According to HSE06 on r2SCAN+rVV10 geometries, wurtzite AlN with Ga on 16.7% of the cation sites and Gd on 16.7% of the cation sites (stress-free, one quasi-random Al32Ga8Gd8N48 cell, lowest unconstrained path found for polarization reversal in 48 formula units) (remark: 4f levels left out) has a calculated band gap (at the transition state) of 3.63 eV.
According to HSE06 on r2SCAN+rVV10 geometries, w-Al0.75Sc0.25N with 6.25% Zr and 2.08% compensating vacancies on the cation sublattice ((0001)-oriented film at -3% biaxial strain, single Al32Sc12Zr3N48 special quasirandom structure, lowest unconstrained polarization-switching path found for 48 formula units) has a calculated band gap (at the transition state) of 3.56 eV.
According to LDA, an α-In2Se3-type AlInSe3 monolayer ordered Se-Al-Se-In-Se upward (initialized polar with the tetrahedrally coordinated metal underneath the octahedrally coordinated one, then relaxed) (remark: not checked against measurements; another form is lower than the polar one) has a calculated band gap of 0.98 eV.
At the HSE06 on r2SCAN+rVV10 geometries level, Al-doped ferroelectric ZrO2 (Pca21, 12.5% cation substitution, 3.12% of O sites vacant for charge compensation) with dopants filling adjacent (001) cation planes one after another (crossing pathway (O through the cation planes, via Pbcm), uniform ferroelectric switching in a Zr28Al4O62 supercell at zero stress) (remark: the polar phase is strongly distorted) shows a calculated band gap (at the transition state) of 5.12 eV.
According to HSE06 on r2SCAN+rVV10 geometries, rock salt-type Al0.75Sc0.25N:Ca,Si (2.08% Ca, 2.08% Si, relative to all cations) (relaxed lattice parameters and positions (zero stress), one Al34Sc12SiCaN48 SQS, no configurational averaging) (remark: this method missed its lab check) has a calculated band gap (counting any defect levels) of 2.79 eV.
According to HSE06 on r2SCAN+rVV10 geometries, the (11-20) 180° domain wall in R3c LiNbO3 (the Y wall) (remark: not checked against measurements) has a calculated band gap (of a single domain, on the supercell's k-mesh) of 5.01 eV, a calculated band gap (with the walls, on the supercell's k-mesh) of 4.52 eV, a VBM position relative to the single-domain VBM of 0.08 eV and a CBM relative to the single-domain CBM of -0.41 eV.
According to PBEsol, Ca/Si co-doped zinc-blende Al0.67Sc0.33N (2.08% Ca and 2.08% Si, as fractions of cation sites) (relaxed lattice parameters and positions (zero stress), one Al30Sc16SiCaN48 SQS, no configurational averaging) (remark: the same calculation in HSE06 missed its lab check) has a calculated band gap (counting any defect levels) of 2.27 eV.
According to HSE06 on r2SCAN+rVV10 geometries, B/F co-substituted rutile TiO2 (1 Ti-site B and 1 O-site F per 16 f.u.) (energetically preferred among sampled configurations, mechanically free, P1 structure) (remark: not checked against measurements; the rutile cell can't hold a distortion that may lower it) has a calculated band gap of 3.54 eV.
According to PBEsol, Ruddlesden-Popper Sr5Ti4O13 with 2 Sn for Ti in 2 formula units (lowest arrangement found, stress-free, space group Cc) (remark: not checked against measurements) has a calculated band gap of 1.95 eV.
According to HSE06 on r2SCAN+rVV10 geometries, polar orthorhombic (Pca21) HfO2 with Mg on 6.25% of the cation sites and compensating vacancies on 3.12% of the O sites ((111) film at +2% biaxial strain, one quasi-random Hf30Mg2O62 cell, uniform polarization reversal with oxygen crossing the cation planes, through Pbcm) has a calculated band gap (at the transition state) of 4.78 eV.
According to HSE06 on r2SCAN+rVV10 geometries, Pca2₁ Hf0.5Zr0.5O2 with 12.5% Y on cation sites, compensated by vacancies on 3.12% of O sites ((111)-oriented film at +2% biaxial strain, single Hf14Zr14Y4O62 special quasirandom structure, lowest unconstrained polarization-switching path found for 32 formula units) (remark: the polar phase is strongly distorted) has a calculated band gap (at the transition state) of 4.99 eV.
According to HSE06 on r2SCAN+rVV10 geometries, O-doped wurtzite AlN with O on 6.25% of anion sites and charge-compensating vacancies on 2.08% of cation sites ((0001) film at 0% biaxial strain, Al47N45O3 cell, uniform polarization reversal through the layered hexagonal structure) has a calculated band gap (at the transition state) of 5.02 eV.
At the HSE06 on r2SCAN+rVV10 geometries level, zinc blende BeO with Zn on 41.7% of the cation sites (stress-free, one quasi-random Be28Zn20O48 cell) (remark: this method missed its lab check) shows a calculated band gap (counting any defect levels) of 4.72 eV.
According to HSE06 on r2SCAN+rVV10 geometries, polar orthorhombic (Pca21) ZrO2 with N on 3.12% of the anion sites and compensating vacancies on 1.56% of the O sites ((001) film at 0% biaxial strain, Zr32O61N2 cell, lowest unconstrained path found for polarization reversal in 32 formula units) has a calculated band gap (at the transition state) of 4.82 eV.
At the HSE06 on r2SCAN+rVV10 geometries level, the (110) 180° domain wall in orthorhombic Pca21 HfO2 (with the tetragonal pattern reversed and the polar layers shifted by half a cell) (remark: not checked against measurements) shows a calculated band gap (of a single domain, on the supercell's k-mesh) of 6.13 eV, a calculated band gap (with the walls, on the supercell's k-mesh) of 5.48 eV, a VBM position relative to the single-domain VBM of 0.26 eV and a CBM relative to the single-domain CBM of -0.39 eV.
At the HSE06 level, HfO2 with the monoclinic P21/c structure and dual cation substitution by Sc (3.12%) and P (3.12%) (relaxed lattice parameters and positions (zero stress), one Hf30ScPO64 SQS, no configurational averaging) (remark: not checked against measurements) shows a calculated band gap (counting any defect levels) of 5.82 eV.
According to optB86b-vdW, a bilayer of GaSe-type GaInSe2 (Se-Ga-In-Se from the bottom) on ZrSe2 in AbC AbbA stacking (sites lettered from the bottom, anions in capitals, strained to a common lattice) (remark: not checked against measurements) has a calculated band gap of 0.55 eV.
At the HSE06 on r2SCAN+rVV10 geometries level, HfO2 with the monoclinic P21/c structure and dual cation substitution by Sc (3.12%) and V (3.12%) (relaxed lattice parameters and positions (zero stress), one Hf30ScVO64 SQS, no configurational averaging) (remark: not checked against measurements) shows a calculated band gap (counting any defect levels) of 2.89 eV.
According to HSE06 on r2SCAN+rVV10 geometries, t-phase Hf0.5Zr0.5O2 (space group P42/nmc) with 12.5 cation% Y and 6.25 cation% Mo (relaxed lattice parameters and positions (zero stress), one Hf13Zr13Y4Mo2O64 SQS, no configurational averaging) (remark: not checked against measurements; the tetragonal cell is distorted, and is tetragonal only on average) has a calculated band gap (counting any defect levels) of 3.63 eV.
At the HSE06 on r2SCAN+rVV10 geometries level, Hf0.5Zr0.5O2:(Mg,Ta) in the polar Pca2₁ phase, on 3.12% and 6.25% of cation sites respectively (relaxed lattice parameters and positions (zero stress), one Zr15Hf14Ta2MgO64 SQS, no configurational averaging) (remark: not checked against measurements) shows a calculated band gap (counting any defect levels) of 5.29 eV.
According to HSE06 on r2SCAN+rVV10 geometries, layered hexagonal (held flat) ZnO with Li on 8.33% of the cation sites and Y on 8.33% of the cation sites (stress-free, one quasi-random Zn40Li4Y4O48 cell) (remark: this method missed its lab check) has a calculated band gap (counting any defect levels) of 2.63 eV.
At the HSE06 on r2SCAN+rVV10 geometries level, HfO2:(La,Nb) in the polar Pca2₁ phase, on 6.25% and 6.25% of cation sites respectively ((001) thin film, in-plane biaxial strain +2%, one Hf28La2Nb2O64 quasirandom supercell, homogeneous ferroelectric switching along the Pbcm path in which O²⁻ penetrates the cation planes) shows a calculated band gap (at the transition state) of 4.41 eV.
At the HSE06 on r2SCAN+rVV10 geometries level, B1 MgO in which 2 Mg atoms are replaced by Nb and 6 more by Li, in 16 formula units (lowest arrangement found, stress-free, space group Fmmm) (remark: not checked against measurements) shows a calculated band gap of 4.73 eV.
At the PBEsol level, La-doped layered hexagonal Zn0.67Mg0.33O with charge-compensating cation vacancies (La on 8.33%, vacancies on 4.17% of cation sites), layers held flat (relaxed lattice parameters and positions (zero stress), one Zn26Mg16La4O48 SQS, no configurational averaging) (remark: the same calculation in HSE06 missed its lab check) shows a calculated band gap (counting any defect levels) of 1.40 eV.